Task: estimate the r²SCAN result for an extra Ar atom in amorphous W2N (mean over cells, at the most stable site) (remark: a most stable site has a host atom moved to another place, and a lower one may have been missed; a learned potential made the glass).
Answer: minimum Ar–host separation 2.59 angstrom and nearest-neighbour count of Ar 12.3